Computed values

HSE06 run on LiInZrBr6 [P-31c] finished: theoretical band gap = 2.12 eV
HSE06 run on CaLaCuGe [F-43m] finished: theoretical band gap = 0.00 eV
r2SCAN run on CsPO2Cl2 [Pnma] finished: theoretical band gap = 5.26 eV
HSE06 run on Sr2TaVO6 [P21/c] finished: theoretical band gap = 2.32 eV